GaB<sub>4</sub>N<sub>5</sub> (space group R3m) was studied in optB88-vdW, where its theoretical band gap equals 2.54 eV.
Na<sub>3</sub>BrI<sub>2</sub> (space group P-3m1) (ε<sub>biax</sub> = +3% in the (0001) plane, all other strains zero) was studied in GW (G₀W₀@PBE), where its theoretical band gap equals 5.27 eV.